Computed values

With rev-vdW-DF2//r2SCAN+rVV10, we obtain for atomic Cl adsorbed on bare monoclinic WO3(001) (surface concentration 0.92E14 cm-2) (remark: not checked against measurements) an adsorption energy E_ads (negative = exothermic) of -0.68 eV and an adsorption energy relative to ½ Cl2 of 0.73 eV.
Calculations on GaCl3 adsorbed on hydroxylated wurtzite ZnO(10-10), with 3.0 terminal OH, 3.0 bridging OH and 3.0 H2O per nm² (coverage 0.75 per nm², intact) with rev-vdW-DF2//r2SCAN+rVV10 (remark: not checked against measurements; counts from the monomer, though the vapour can be largely dimers; a bond of the surface opens) yield an adsorption energy E_ads (negative = exothermic) of -1.77 eV.